Mn3Ir (Pm-3m): theory against experiment

Lattice constant a: calculated: r2SCAN 3.912 Å; PBEsol 3.57 Å | expt.: 3.78 Å (L12 (AuCu3 type))
Band gap: calculated: MN12-SX 0.00 eV; r2SCAN+SOC 0.00 eV; PBEsol 0.00 eV; PBEsol+DMFT 0.00 eV; GAM 0.00 eV; LAK 0.00 eV; BEEF-vdW 0.00 eV; rSCAN 0.00 eV; LDA 0.00 eV; WC 0.00 eV; HSE06 0.00 eV; r2SCAN 0.00 eV | expt.: 0 eV (L12 (AuCu3 type), metallic, no gap)
Density: calculated: r2SCAN 9.833 g/cm³ | expt.: 11070 kg/m³, or 11.07 g/cm³ (L12 (AuCu3 type))